DFT results

Formula, Symmetry, Case, Functional, Remark, Result
AgIn4Pt2, "R-3m, rhombohedral", using the Ni2AgIn4 cell parameters, LDA, -, density of states within about 0.2 eV of the Fermi energy 0.381 states/eV per atom
Ba3Ge2Si2, "Immm, orthorhombic", -, PBEsol, -, density of states within about 0.2 eV of the Fermi energy 0.596 states/eV per atom
TaPtS4, P2/m, on the lattice of VPtS4, r2SCAN+rVV10, -, density of states within about 0.2 eV of the Fermi energy 0.544 states/eV per atom
CoIr3, "I4/mmm, tetragonal", +1% strain applied along the [001] axis, LDA, -, density of states within about 0.2 eV of the Fermi energy 1.228 states/eV per atom; average electron speed at the Fermi level 4.258 10⁵ m/s; highest spin magnetic moment among all atomic sites 0.000 μ_B
titanium(III) sulfide, "R-3, rhombohedral", -, WC, -, density of states within about 0.2 eV of the Fermi energy 0.634 states/eV per atom
IrTa2, "I4/mmm, tetragonal", "+2% uniaxial deformation along [001], cell otherwise fixed", MS2, -, density of states within about 0.2 eV of the Fermi energy 0.905 states/eV per atom; average electron speed at the Fermi level 4.065 10⁵ m/s; strain energy per atom 8.098 meV atom⁻¹; uniaxial stress σ (positive in tension) 7.973 GPa
aluminum diboride, "P6/mmm, hexagonal", shear strain of +2.4% between the [11-20] and [1-100] directions, rMS-RPBEl, -, density of states within about 0.2 eV of the Fermi energy 0.126 states/eV per atom; strain energy per atom 3.624 meV atom⁻¹; stress in shear 5.500 GPa
ordered ScSe0.2S0.8, "Immm, orthorhombic", -1.5% strain applied along the [100] axis, LDA, -, density of states within about 0.2 eV of the Fermi energy 0.567 states/eV per atom
Al3Ru3TaTi, "Pmm2, orthorhombic", -, r²SCAN, -, density of states within about 0.2 eV of the Fermi energy 0.612 states/eV per atom
NiPd2, "C2/m, monoclinic", under 16 GPa pressure, HSE06, -, density of states within about 0.2 eV of the Fermi energy 0.282 states/eV per atom; spin polarisation of the electronic states near the Fermi level -31.22 %; highest spin magnetic moment among all atomic sites 1.372 μ_B
D022 Pd3V, "I4/mmm, tetragonal", -, PBEsol, -, density of states within about 0.2 eV of the Fermi energy 0.834 states/eV per atom; average electron speed at the Fermi level 2.910 10⁵ m/s; spin polarisation of the electronic states near the Fermi level 20.20 %; highest spin magnetic moment among all atomic sites 0.337 μ_B
AlSc2Se, "R3m, rhombohedral", using the Sc2InSe cell parameters, r²SCAN, -, density of states within about 0.2 eV of the Fermi energy 0.643 states/eV per atom; average electron speed at the Fermi level 3.081 10⁵ m/s
cubic perovskite lanthanum titanium trioxide, -, -, AM05, -, density of states within about 0.2 eV of the Fermi energy 0.377 states/eV per atom
Nb2Co3Cu, R-3m, +1% biaxial strain in the (10-10) plane, WC, -, density of states within about 0.2 eV of the Fermi energy 1.403 states/eV per atom
SeTeZr, "Immm, orthorhombic", under 4.5 GPa pressure, HISS, -, density of states within about 0.2 eV of the Fermi energy 0.547 states/eV per atom
A15 V3Ge, Pm-3n, +3.38% shear strain between [001] and [110], r²SCAN, -, density of states within about 0.2 eV of the Fermi energy 1.365 states/eV per atom; strain energy per atom 2.113 meV atom⁻¹; stress in shear 1.780 GPa
zirconium monogermanide, "P6_3/mmc, hexagonal", -, r²SCAN, -, density of states within about 0.2 eV of the Fermi energy 0.333 states/eV per atom; average electron speed at the Fermi level 4.935 10⁵ m/s
Al5RhTa, "P4/mmm, tetragonal", using the ZrRhAl5 cell parameters, rSCAN, -, density of states within about 0.2 eV of the Fermi energy 0.443 states/eV per atom
Ba3O, "Cmme, orthorhombic", -, r²SCAN, -, density of states within about 0.2 eV of the Fermi energy 1.059 states/eV per atom
CrPt2, "Immm, orthorhombic", using the NbPt2 cell parameters, r²SCAN, -, density of states within about 0.2 eV of the Fermi energy 1.255 states/eV per atom; average electron speed at the Fermi level 3.508 10⁵ m/s; spin polarisation of the electronic states near the Fermi level 62.36 %; highest spin magnetic moment among all atomic sites 3.335 μ_B
NbSiSe, P4/nmm, -, rSCAN, -, density of states within about 0.2 eV of the Fermi energy 0.397 states/eV per atom
AlB2-type HfB2, P6/mmm, +2% uniaxial strain along [0001], r²SCAN, -, density of states within about 0.2 eV of the Fermi energy 0.098 states/eV per atom; strain energy per atom 5.062 meV atom⁻¹; uniaxial stress σ (positive in tension) 8.382 GPa
Sc2Cu6Ge, C2/m, at 6 GPa, r²SCAN, -, density of states within about 0.2 eV of the Fermi energy 0.474 states/eV per atom
Co2MoTi, "I4/mmm, tetragonal", under 10 GPa pressure, WC, -, density of states within about 0.2 eV of the Fermi energy 1.079 states/eV per atom; average electron speed at the Fermi level 3.452 10⁵ m/s
BiLa3Se2, "P-3m1, trigonal", "+1.5% biaxial strain parallel to (0001), zero out-of-plane strain", r²SCAN, -, density of states within about 0.2 eV of the Fermi energy 0.507 states/eV per atom; strain energy per atom 6.072 meV atom⁻¹; average of the two in-plane principal stresses (tension taken as positive) 2.027 GPa
AlIr2V, "Fm-3m, cubic", -, LDA, -, density of states within about 0.2 eV of the Fermi energy 1.338 states/eV per atom; average electron speed at the Fermi level 1.852 10⁵ m/s; spin polarisation of the electronic states near the Fermi level 45.31 %; highest spin magnetic moment among all atomic sites 1.087 μ_B
Pd3Y2Zn, "P4/mmm, tetragonal", "+2% biaxial strain parallel to (001), zero out-of-plane strain", LAK, "doubtful: the k-mesh, or the interpolation on it, may be too coarse", density of states within about 0.2 eV of the Fermi energy 0.470 states/eV per atom
BaIrO6Pt, "P312, trigonal", -0.5% isotropic strain within the (0001) plane, OFR2, -, density of states within about 0.2 eV of the Fermi energy 0.362 states/eV per atom; spin polarisation of the electronic states near the Fermi level -0.58 %; highest spin magnetic moment among all atomic sites 1.151 μ_B; strain energy per atom 0.410 meV atom⁻¹; average of the two in-plane principal stresses (tension taken as positive) -0.932 GPa
Lu3ScHfN4, Cm, +3% shear strain between [010] and [100], WC, -, density of states within about 0.2 eV of the Fermi energy 0.300 states/eV per atom
AgClNa2, "Cmcm, orthorhombic", -, r²SCAN, -, density of states within about 0.2 eV of the Fermi energy 0.141 states/eV per atom
Ag2Al6MoNi, "Amm2, orthorhombic", -2% strain applied along the [100] axis, r²SCAN, -, density of states within about 0.2 eV of the Fermi energy 0.301 states/eV per atom; strain energy per atom 2.527 meV atom⁻¹; uniaxial stress σ (positive in tension) -2.648 GPa
AsKRb2, "P6_3/mmc, hexagonal", +1% isotropic strain within the (0001) plane, LDA, -, density of states within about 0.2 eV of the Fermi energy 0.806 states/eV per atom